Simulation summary

Sc2S3 (P63/m), (21-30) facet
functional: DFT (r2SCAN)
surface energy: 0.58 J/m2

rock-salt FeN
functional: hybrid DFT (HSE06)
calculated VBM–CBM gap: 0.69 eV

alpha-HgS (P3121), temperature: 600, bands: hse06, carriers: electrons, doping: 19
functional: phonons at Γ and the response to a field (r2SCAN)
AMSET input static dielectric constant ε_0: 13.3
effective polar-mode energy E_po: 18 meV

Ni4VO4(PO4)F2 (P21)
functional: r2SCAN+U
remark: without scattering by spins
κ_L along a at 300 K (BTE, r2SCAN+U): 5.45 W/mK
b-axis κ_L at 300 K from the phonon BTE with r2SCAN+U: 4.22 W/mK
κ_ph ∥ c (300 K, BTE, r2SCAN with Hubbard U): 6.29 W/mK
phonon thermal conductivity κ_ph in the direction where it is highest, from the Boltzmann equation with r2SCAN+U at 300 K: 6.81 W/mK
orientation-averaged κ_ph at 300 K with all elements monoisotopic (Boltzmann transport, r2SCAN with a Hubbard U correction): 5.52 W/mK

GaSi2Se (P3m1)
functional: hybrid DFT (HSE06)
calculated VBM–CBM gap: 1.40 eV

TaPdPt2 (P21/m)
functional: DFT (r2SCAN)
shear modulus G: 107 GPa
E-modulus: 282 GPa

Ni3Sb (Pm-3m)
functional: DFT (r2SCAN)
K_0: 185 GPa

ordered K2AgIn0.5Al0.5As2 (C2/m)
functional: DFT (r2SCAN)
K_0: 30 GPa

YCu2O4 (C2/c)
functional: Boltzmann equation in the hybrid HSE06
remark: without scattering by spins
κ_L anisotropy (max/min) at 300 K from the HSE06 phonon BTE: 1.17
phonon thermal conductivity κ_ph in the direction where it is lowest, from the Boltzmann equation with HSE06 at 300 K: 15.12 W/mK
Tr(κ_ph)/3 at 300 K at the HSE06 level: 16.8 W/mK

PdCu3 (I4/mmm), spin-orbit: if heavy
functional: DFT (r2SCAN)
minimum over directions of the phonon-limited resistivity ρ at 300 K (r2SCAN, with SOC correction if any): 3.54 μΩ cm
resistivity anisotropy ρ_max/ρ_min (r2SCAN, with any spin-orbit correction): 1.06
Ziman resistivity ρ_e-ph at T = 77 K (r²SCAN plus SOC correction, if any): 0.56 μΩ cm
temperature coefficient of the phonon-limited resistivity at 300 K (r2SCAN, with any spin-orbit correction): 0.362 % per K
Drude relaxation time at 300 K (r2SCAN, with any spin-orbit correction): 39.1 fs
unscreened plasma frequency (r2SCAN, spin-orbit corrected where applicable): 5.89 eV

Cu2PdO3 (C2/c)
functional: r2SCAN+U
cell volume per atom: 11.3 Å3/atom

PtTe8 (Fmmm)
functional: DFT (r2SCAN)
spectral bandwidth of optical hyperbolicity: 0.00 eV
CIE 1976 a,b chroma: 2
L*: 87
CIELAB red–green component: 1
CIELAB b*: 2
minimum principal-axis plasma energy ħω_p,min: 1.21 eV

PbB2O3F2 (P31m), element: B, hole: whole
functional: DFT (r2SCAN)
energy separation from the first inflection point to the first maximum: 2.1 eV

RhTiSbO6 (P42nm)
functional: r2SCAN+U
average linear thermal expansivity at T = 300 K from a full QHA calculation with r2SCAN+U: 3.8 ppm/°C
percentage of the positive CTE contribution offset by negative-Grüneisen modes at 300 K (r2SCAN+U): 6 %
r2SCAN+U lattice thermal conductivity divided by linear CTE at 300 K: 5.94 MW/m

InSbSe (Pm)
functional: r2SCAN+rVV10
D_calc: 5.23 g/cm^3
E_compound − E_competing phases: 29 meV atom⁻¹
cohesive energy: 3.12 eV atom⁻¹

Pt3B2 (R-3c), (0001) facet
functional: DFT (r2SCAN)
electron work function: 5.18 eV

Bi3Ti3O11 (P2/c)
functional: DFT (r2SCAN)
cell volume per atom: 11.8 Å3/atom

Zn3MoN4 (Pmn21), (230) facet
functional: DFT (r2SCAN)
surface energy: 1.06 J/m2

ScPSe4 (P21)
functional: hybrid DFT (HSE06)
net magnetization: 0.00 μB/atom

Ca2LuSe2S (P-3m1)
functional: DFT (r2SCAN)
cell volume per atom: 23.5 Å3/atom

TiTaRe2 (R-3m), (12-38) facet
functional: DFT (r2SCAN)
surface energy: 3.47 J/m2

PbTa2O6 (Pnma), (201) facet
functional: DFT (r2SCAN)
surface energy: 0.81 J/m2

VClF2 (C2/m)
functional: r2SCAN+U+rVV10
highest magnetic moment on any atom: 1.52 Bohr magnetons
J_s: 0.00 T
energy change from FM to the most stable non-FM ordering: -13 meV per magnetic atom

InGa2N3 (Imm2)
functional: r2SCANh
calculated minimum direct band gap: 1.75 eV
D_calc: 6.54 g/cm^3
E_compound − E_competing phases: 39 meV atom⁻¹

CoBO3 (P-31c), (10-12) facet, spin polarisation off
functional: DFT (r2SCAN)
surface energy: 1.41 J/m2

calcium ferrite-type CaAl2O4 (Pnma)
functional: DD-RSH-CAM
calculated DD-RSH-CAM E_g(min. direct) − E_g(fundamental): 0.00 eV

Ba7Ru2O12 (P21)
functional: DFT (r2SCAN)
D_calc: 6.05 g/cm^3
cohesive energy: 5.26 eV atom⁻¹

GdRu2Sb (Fm-3m), temperature: 300
functional: Boltzmann equation in r2SCAN
average phonon broadening relative to mode frequency at 300 K from the BTE with the r2SCAN functional: 0.66 %
off-diagonal share of the lattice thermal conductivity at 300 K from r2SCAN Boltzmann transport: 1.72 %

Hf2ZrC3 (P-3m1)
functional: DFT (r2SCAN)
line resistivity at 8 nm linewidth and 300 K (square cross-section, r2SCAN): 51.9 μΩ cm

MoO(SO4) (P21/m)
functional: r2SCAN+U
highest magnetic moment on any atom: 1.55 Bohr magnetons
J_s: 0.00 T
energy change from FM to the most stable non-FM ordering: -4 meV per magnetic atom

Ga4V2O11 (P213)
functional: DFT (r2SCAN)
static ε_r: 7.9

SrLa2Se2S2 (I212121)
functional: hybrid DFT (HSE06)
net magnetization: 0.00 μB/atom